DFT results

Crystal; Space group; Case; Method; Remark; Result
trigonal Ag2AlInO4; P-3m1; -; r²SCAN; -; total magnetic moment per atom 0.00 μB/atom
Hf3O2S4; C2/m; carriers: electrons; HSE; -; "smallest principal electron effective mass (HSE06) 0.26 mₑ; HSE06 electron effective mass along the heaviest direction 23.13 mₑ; assured conduction-band density of states effective mass at the HSE06 level 1.34 mₑ; n-type Fermi surface complexity factor Nv*K* from HSE06 5.8; assured n-type complexity factor calculated with the HSE06 hybrid functional 2.8; minimum vertical separation between the two lowest conduction bands near the CBM (HSE06) 0.63 eV"
tetragonal Mo2B (dimolybdenum boride); I4/m; (101) facet; r²SCAN; -; electron work function 3.98 eV
tetragonal AuGeTe3Tl; P4/mcc; temperature: 300; Boltzmann equation in r2SCAN; -; "mean fractional phonon linewidth at T = 300 K from r²SCAN Boltzmann transport calculations 4.97 %; Wigner coherence term as a fraction of the total lattice thermal conductivity at 300 K (r2SCAN, Boltzmann transport) 39.61 %"
orthorhombic DyScSe3(121) surface; Pnma; -; r²SCAN; -; surface energy σ 0.61 J m-2
hexagonal AlHf4N3; P63/mmc; -; r²SCAN; -; volume 13.6 Å³/atom
triclinic GeLi2Na4S2Sb; P1; -; vdW-DF3-opt2; -; total magnetic moment per atom 0.00 μB/atom
rhombohedral Ba6Cu3SbSe16Sn3; R3c; temperature: 300; Boltzmann equation in r2SCAN; -; "average κL at 300 K (BTE, r2SCAN) 0.63 W/(m K); lattice thermal conductivity along the least conductive direction at 300 K (BTE, r2SCAN) 0.60 W/(m K); lattice thermal conductivity anisotropy ratio κ_max/κ_min at 300 K (BTE, r2SCAN) 1.19; r2SCAN average phonon linewidth-to-frequency ratio at 300 K 4.1 %; wave-like tunneling fraction of the lattice thermal conductivity at 300 K calculated with r2SCAN 31 %"
hexagonal B6Mg2Ti; P6/mmm; -; r²SCAN; -; ΔEf -0.49 eV per atom
cubic In3N4Zn; P-43m; -; G0W0@r2SCAN; -; "Fermi-level band narrowing in r2SCAN-based single-shot GW 3 %; occupied quasiparticle bandwidth from one-shot GW on r2SCAN 5.92 eV; quasiparticle renormalization factor Z at EF from G₀W₀ on top of r²SCAN 0.60"
CdGeSe3; C2221; -; r2SCAN+rVV10; -; "modulus of rigidity (G) 13 GPa; elastic modulus (E) 34 GPa"
tetragonal BeMoO4 (beryllium molybdate); I-4; -; r²SCAN; -; "ω_max(Γ) without LO-TO splitting 1051 cm^-1; dominant Raman peak position (700–1400 cm⁻¹ window) 1051 cm^-1; absolute Raman efficiency of the dominant line in the 700–1400 cm⁻¹ window 237.9 10⁻⁹ per cm and steradian; peak area of the strongest Raman mode in the 700–1400 cm⁻¹ region normalized to the area of the entire spectrum 52 %; total Raman efficiency S_tot in the 700–1400 cm⁻¹ window without LO lines 296.1 10⁻⁹ per cm and steradian"
TiBeB; Imma; -; r²SCAN; -; total magnetic moment per atom 0.00 μB/atom
rhombohedral P2ScSn(10-17) surface; R-3m; -; r²SCAN; -; surface energy σ 0.54 J m-2
rhombohedral Ge2Se3; R-3m; -; r²SCAN; -; "hyperbolic window width ΔE 0.00 eV; chroma √(a*² + b*²) 3; lightness index L* 71; redness (a*) -1; b* color value (+ yellow, − blue) 3; minimum plasma frequency over polarization directions 3.55 eV"
TiRhBi; F-43m; (331) surface; r²SCAN; may be polar; surface energy σ 1.45 J m-2
Sc2SbBr2; P-3m1; -; r²SCAN; -; K0 21 GPa
triclinic Cs7Li4O16Ta4Tl; P1; -; r2SCANh; -; ΔEf -2.45 eV per atom
triclinic MgO5Si2; P-1; -; r²SCAN; -; "modulus of rigidity (G) 40 GPa; elastic modulus (E) 97 GPa"
orthorhombic BaGe2Te3Ti2; Cmcm; spin-orbit: if heavy; the bands' velocities (r2SCAN, with PBEsol's spin-orbit correction); -; plasma frequency (r2SCAN, with any SOC correction) 2.34 eV
trigonal N7Si2Ti4; P-3m1; -; r²SCAN; -; "minimum plasma frequency over polarization directions 0.15 eV; ωp,mid/ωp,max (principal values) 1; α_sol (flat surface) 45 %; light transmittance τv of a layer of thickness 200 nm under daylight illumination 8 %; plasmonic figure of merit −ε′/ε″ at 555 nm 0.00; reflectance (555 nm) 7 %"
cubic GeHfNi; F-43m; -; HSE; -; computed band gap 0.72 eV
MoGeSi; I4mm; -; r²SCAN; -; ΔEf -0.26 eV per atom
cubic Cu3TaTe4 (copper tantalum telluride); P-43m; temperature: 300; r²SCAN; -; κph ∥ c (300 K, BTE, r2SCAN) 4.43 W/(m K)